Q: What does DFT (r2SCAN) give for orthorhombic Ce4ON3 (Cmmm, No. 65)?
A: The density of electronic states at εF is 0.53 per eV per atom.

Task: estimate the DFT (r2SCAN) result for orthorhombic Hf7Co2Bi2 (Imm2, No. 44).
Answer: magnetization M 0.00 μB per atom

Q: What does DFT (r2SCAN) give for monoclinic La2Rh2Sn3 (C2/m, No. 12)?
A: The mean imaginary dielectric constant ε₂ due to interband transitions at wavelengths of 800 to 2500 nm is 34.

Task: estimate the r2SCAN+rVV10 shifted to the HSE06 gap result for monoclinic In2ZrBr2Cl4 (C2/m, No. 12).
Answer: refractive index along the b axis at 589 nm 2.24, index of refraction at 49° to the a-axis for a wavelength of 589 nm 2.24 and refractive index (589 nm, 14° from c) 2.26

Task: estimate the DFT (r2SCAN) result for the Mössbauer hyperfine parameters of 237Np in orthorhombic NaNpO4 (Cmmm, No. 65).
Answer: neptunium isomer shift referenced to NpAl2 -74 mm/s, Np quadrupole coupling constant -257.48 mm/s, electric field gradient Vzz at Np -132 ×10²¹ V/m² and EFG asymmetry parameter η at the Np site 0.58

Q: What does DFT (r2SCAN) give for orthorhombic AgZn3 (Pmm2, No. 25)?
A: The density of electronic states at εF is 0.21 per eV per atom.

Task: estimate the r2SCAN+rVV10 result for orthorhombic C5H6N2 (P2_12_12_1, No. 19).
Answer: first-neighbor distance r(H–N) 1.01 angstrom, first-neighbor distance r(C–H) 1.08 angstrom and first-neighbor distance r(C–N) 1.34 angstrom

Q: What does DFT (r2SCAN) give for monoclinic NaGaH3BP2O10 (C2/c, No. 15)?
A: The pressure coefficient of the band gap dE_g/dP is 87.5 meV/GPa, the calculated dE_g/d ln V is -5.97 eV, the calculated direct band gap deformation potential ∂Eg,dir/∂ln V is -6.16 eV and the bulk modulus under hydrostatic loading is 68.2 GPa.

Task: estimate the DFT (r2SCAN) result for KLiHfF6 (P-31c).
Answer: first-neighbor distance r(Hf–F) 2.00 angstrom, first-neighbor distance r(Li–F) 2.04 angstrom and first-neighbor distance r(K–F) 2.67 angstrom

Task: estimate the DFT (r2SCAN) result for HfTaAg (P4/nmm).
Answer: mean atomic volume 18.8 Å3/atom

Q: What does DFT (r2SCAN) give for La2Cu2O5 (Ima2)?
A: The formation enthalpy is -2.33 eV per atom.

Task: estimate the DFT (r2SCAN) result for monoclinic CuAgAu4 (C2/m, No. 12).
Answer: reflectance at a wavelength of 450 nm 46 %, reflectance at a wavelength of 550 nm 63 %, reflectance at a wavelength of 633 nm 81 % and reflectance at a wavelength of 650 nm 85 %

Task: estimate the hybrid DFT (HSE06) result for triclinic C20H16Br2CuN8S2 (P-1, No. 2).
Answer: calculated direct band gap 2.88 eV

Q: What does DFT (r2SCAN) give for Mg14ZnSb (Amm2)?
A: The average QTAIM charge of Mg is 0.71 e, the average QTAIM charge of Zn is -2.71 e and the average QTAIM charge of Sb is -2.48 e.

Q: What does r2SCAN+rVV10 give for monoclinic Sn2OF2 (P2_1/m, No. 11)?
A: The calculated direct band gap is 3.05 eV and the calculated Eg (with SOC) is 1.67 eV.

Task: estimate the hybrid DFT (HSE06) result for orthorhombic SrCuV2O7 (Pnma, No. 62).
Answer: calculated Eg 3.62 eV

Task: estimate the r2SCAN+rVV10 result for C12H18N2O4 (P21).
Answer: first-neighbor distance r(C–H) 1.08 angstrom, first-neighbor distance r(C–O) 1.21 angstrom, first-neighbor distance r(C–N) 1.39 angstrom and shortest N–N distance 1.40 angstrom

Task: estimate the r2SCAN+rVV10 result for triclinic C7H10NO5P (P-1, No. 2).
Answer: first-neighbor distance r(H–O) 1.01 angstrom, first-neighbor distance r(H–N) 1.04 angstrom, first-neighbor distance r(C–H) 1.08 angstrom, first-neighbor distance r(C–O) 1.22 angstrom, shortest C–C distance 1.39 angstrom and first-neighbor distance r(H–P) 1.40 angstrom

Task: estimate the r2SCAN shifted to the HSE06 gap result for chloromenite (Cu9O2(SeO3)4Cl6).
Answer: refractive index (589 nm, 24° from c) 1.98, refractive index along the b axis at 589 nm 2.03 and index of refraction at 54° to the a-axis for a wavelength of 589 nm 2.10

Task: estimate the DFT (r2SCAN) result for trigonal BaScPd2Ga2 (P-3m1, No. 164).
Answer: mean atomic volume 22.2 Å3/atom

Task: estimate the r2SCAN+rVV10 result for tetragonal CaLaBi6 (P4/mmm, No. 123).
Answer: calculated Eg 0.00 eV

Q: What does hybrid DFT (HSE06) give for Rb3CaCu2F9 (P-3m1)?
A: The calculated direct band gap is 3.43 eV.

Task: estimate the DFT (r2SCAN) result for tetragonal Co2NiRh5 (I4/mmm, No. 139).
Answer: optical dielectric constant (real part, 633 nm) -22 and imaginary permittivity ε″ at 633 nm 33

Q: What does r2SCAN+rVV10 shifted to the HSE06 gap give for monoclinic K2DyTmSe4 (P2/m, No. 10)?
A: The static index of refraction (electronic only) is 2.28, the optical dielectric constant is 5.20, the real refractive index (589 nm) is 2.42, the birefringence Δn at long wavelengths is 0.122, the birefringence at 589 nm is 0.168 and the energy at which direct absorption first reaches 1 per micrometre is 3.55 eV.

Q: What does DFT (r2SCAN) give for orthorhombic SrPd2Ag2Al (Cmmm, No. 65)?
A: The Sr 4d projected DOS at the Fermi level (states/eV per Sr atom) is 0.42, the Pd 4d projected DOS at the Fermi level (states/eV per Pd atom) is 0.20, the Ag 4d projected DOS at the Fermi level (states/eV per Ag atom) is 0.065 and the Al 3p projected DOS at the Fermi level (states/eV per Al atom) is 0.77.

Q: What does DFT (r2SCAN) give for tetragonal CaMg2Ag3 (P4/mmm, No. 123)?
A: The L* is 93, the a* (CIELAB colour) is 0.00, the b* is 0.00 and the CIE 1976 a,b chroma is 1.

Task: estimate the r2SCAN+rVV10 result for monoclinic Ba2Bi2O2Se3 (C2/m, No. 12).
Answer: me* 0.39 m_0

Task: estimate the DFT (r2SCAN) result for tetragonal BaMgIn2Al (I-4m2, No. 119).
Answer: Al 3p orbital occupancy per atom 2.4 and EF-referenced center of mass of the occupied Al 3p partial DOS -2.76 eV

Q: What does DFT (r2SCAN) give for monoclinic sodium bisulfate (NaHSO4) (P2_1/c, No. 14)?
A: The K0 is 31 GPa.

Q: What does DFT (r2SCAN) give for orthorhombic ScCu2Ga2 (Immm, No. 71)?
A: The absorptive part of the interband relative permittivity at 0.5 eV is 43, the absorptive part of the interband relative permittivity at 0.75 eV is 58, the absorptive part of the interband relative permittivity at 1 eV is 31, the absorptive part of the interband relative permittivity at 1.25 eV is 27, the absorptive part of the interband relative permittivity at 1.5 eV is 19 and the absorptive part of the interband relative permittivity at 2 eV is 12.

Q: What does DFT (r2SCAN) give for MoIr3Al2 (P4/mmm)?
A: The K0 is 279 GPa.

Task: estimate the DFT (r2SCAN) result for hexagonal Hf3Zr3AlSb2 (P-62m, No. 189).
Answer: worst-axis ρ0λ 85.8 ×10⁻¹⁶ Ω m²